Compound  Symmetry  Case  Functional  Remark  Result
In4SeS3  Cm, No. 8  -  r2SCAN+D3(BJ)  -  average volume per atom 27.3 Å^3/atom
H6O2ICl  R3m, No. 160  (0001) in-plane biaxial strain of -3%  HSE06+D3  doubtful: two programs disagree under rVV10  lattice parameter c 21.49 Å